DFT results

According to DFT (PBEsol), WAlS4 (P2_1/c) has an average bond length from S to its 3 closest atoms of 2.386 Å.
According to r2SCAN meta-GGA, MgGa2SeS2Te (P1) has an average bond length from S to its 3 closest atoms of 2.363 Å.
According to HSE06 hybrid DFT, Li2SnGeS4 (Cm) has an average bond length from S to its 3 closest atoms of 2.393 Å.
At the HSE06 hybrid DFT level, Na3Ir3Se5S (Cm) shows an average bond length from S to its 3 closest atoms of 2.416 Å and an average bond length from Se to its 3 closest atoms of 2.506 Å.
According to rVV10, TiSn3Te4S4 (P2/m) has an average bond length from S to its 3 closest atoms of 2.620 Å and an average bond length from Te to its 3 closest atoms of 2.975 Å.
At the HSE06 hybrid DFT level, Li2PbGeSe2S2 (Fmm2) shows an average bond length from S to its 3 closest atoms of 2.399 Å.